Computed values

According to sX-LDA, the (110) surface of Rb2PdCl3I (Amm2) (8.2 Å film) has a calculated bandgap of 2.3 eV.